When MoO2Br2* + Si* → MoO2Br* + SiBr* on Mo(110) (10.7 Si/nm² precoverage) (in-plane cell area 1.12 nm²) is calculated with RPBE//rev-vdW-DF2 (remark: an adsorbed state may be short-lived; the surface itself rearranges; only an estimate, as no saddle converged), the E_a relative to separately adsorbed reactants is 0.73 eV. When the reaction NH3* + Cl* → NH2* + HCl* on Rh(211) is calculated with optB88-vdW//rev-vdW-DF2 (remark: the same calculation in rev-vdW-DF2 missed its lab check; only an estimate, as no saddle converged; a reactant or product has no intact minimum), the E_a relative to separately adsorbed reactants is 1.84 eV. When the reaction Ru(EtCp)(dmpd)* + O* → Ru(CH3C(CH2)CHC(CH2)CH2)(EtCp)* + OH* on Ru(10-15) (dmpd: 2,4-dimethylpentadienyl) is calculated with r2SCAN+rVV10//rev-vdW-DF2 (remark: the same calculation in rev-vdW-DF2 missed its lab check; the barrier may be too low, as DFT didn't follow the whole path; the barrier may be far too high, as the path may not begin at the reactant's lowest pose), the E_a relative to separately adsorbed reactants is 2.26 eV. When the reaction Ir(acac)2* + H* → Ir(acac)* + Hacac* on Si-terminated IrSi(011) (axes b < a < c) (Hacac: acetylacetone (enol), acac: acetylacetonate) is calculated with optB88-vdW//rev-vdW-DF2 (remark: the same calculation in rev-vdW-DF2 missed its lab check; a much lower path may exist; only an estimate, as no saddle converged), the E_a relative to separately adsorbed reactants is 1.71 eV. We ran r2SCAN+rVV10//rev-vdW-DF2 on the reaction Ir(hfac)(CO)2* + O* → Ir(hfac)(CO)* + CO2* on Ir(111) (hfac: hexafluoroacetylacetonate) (remark: the same calculation in rev-vdW-DF2 missed its lab check) and found that its E_a relative to separately adsorbed reactants is 1.59 eV.